Computed values

methylated amorphous SiO2 (a model of SiOCH), with 2.8 Si-CH3 and 1.4 OH per nm², tetraisopropoxohafnium adsorbed, 1.45 nm² cell by rev-vdW-DF2//r²SCAN+rVV10 (remark: not checked against measurements; one patch of a glass that a learned potential made; the slab may have a lower form) → molecular adsorption energy (negative if bound) -1.19 eV
a-InGaZnO4 model prepared by cooling at 3 K/ps, O atom (bonded to 1 In, 1 Ga and 2 Zn; 2.88 Å from the defect) at an O vacancy (charge +2; the missing O was bonded to 1 In, 1 Ga and 2 Zn; nearest metals Zn at 2.1 Å, Zn at 2.3 Å, In at 2.5 Å, Zn at 3.0 Å and Ga at 3.1 Å) by DFT (r2SCAN) (remark: not checked against measurements; a learned potential made the glass; includes a lasting rearrangement of the glass; without the cell's charged background, about 0.2 eV higher per unit of positive charge; with the core hole its sign may differ) → initial-state O 1s binding-energy shift (relative to its element's mean in the defect-free film) 0.29 eV, initial-state O 1s binding-energy shift (relative to the same atom without the defect) 0.18 eV